Simulation summary

compound, symmetry, case, functional, remark, result
ZrTiSeTe3, Pm, -, r2SCAN+D3(BJ), -, lattice parameter a 6.581 Å; unit-cell parameter b 3.820 Å; c-axis lattice parameter 6.634 Å
ScCo4Sb2, P42/mnm, -, DFT-PBEsol, -, "speed of sound (shear waves, polycrystal) 2.449 km s⁻¹; θ_D from elastic constants 333.3 K"
Au3Ag2In, Pmmn, "(100) surface, 7.2 Å film", DFT-r2SCAN, -, vacuum work function 4.70 eV
ZrIrSi, -, "(100) film, about 13 Å thick", DFT-HSE06, -, vacuum work function 4.91 eV
Hf3PtCu2Zn3, P-62m, "(10-10) surface plane, 5.9 Å thick", DFT-HSE06, -, calculated bandgap 0.00 eV
La2Ir4InGa3, P-4m2, "Ru substituting for Ir (site 1 of 3), 25% Ru", WC, -, DOS within ~0.4 eV of E_F 0.547 states/eV per atom
LaYPt2, Amm2, "(010) surface, 3.8 Å film", r2SCAN+D3(BJ)-ATM, -, DOS within ~0.2 eV of E_F 0.640 states/eV per atom
Ga3AlN3P, R3m, -, DFT-PBEsol, -, elastic modulus C33 293.4 GPa; elastic modulus C44 69.81 GPa; Poisson's ratio (Voigt–Reuss–Hill average) 0.268; empirically estimated Vickers hardness 12.35 GPa
TiNb2Ru3, P-3m1, "(11-20) surface plane, 4.4 Å thick", HSE12, -, DOS within ~0.2 eV of E_F 0.560 states/eV per atom
Sc2ZrAlC, P4/mmm, "B_{C} center, 1 in every 6 substituted", DFT (LDA), doubtful: it includes the strain energy of another functional's geometry, substitutional energy 1.42 eV
VCoNi2Si5, Imm2, -, DFT-HSE06, doubtful: it includes the strain energy of another functional's geometry, ΔH_f -0.38 eV per atom
Sc2S2BrI, Pmm2, "Se_{Br} center, 1 in every 4 substituted", rVV10, -, total spin moment per cell 0.999 μB; maximum local spin moment 0.486 μB
MoSeTe, P-3m1, "Te_{Se}^{0} center (site 1 of 2), 36 atoms per supercell, pure elements as reference", rVV10, -, defect formation energy 0.56 eV
Ca2Pd4ZnGe3, P-4m2, "In_{Pd} center (site 1 of 3), 1 in every 16 substituted", DFT-PBEsol, -, substitutional energy 1.04 eV
NiCu2Zn3, P-3m1, "(10-10) surface plane, 10.6 Å thick", PET-OMat-S (machine-learned potential), -, E_surf 1.37 J/m2
Li3Tl, Fm-3m, "Ge_{Tl} center, 1 in every 8 substituted", DFT-r2SCAN, -, DOS within ~0.4 eV of E_F 0.356 states/eV per atom